Calculated properties

formula	space group	functional	formation energy from the elements [eV/atom]
GaMo2O6 (gallium molybdenum oxide)	No. 136	DFT (PBEsol)	-1.96
CsFe2Zn2As3 (cesium iron zinc arsenide)	No. 99	DFT (PBE)	-0.21
PbB2O3F2	P31m	DFT (PBEsol)	-2.45
Li3TlSnSe4	P-42m	DFT (r2SCAN)	-0.87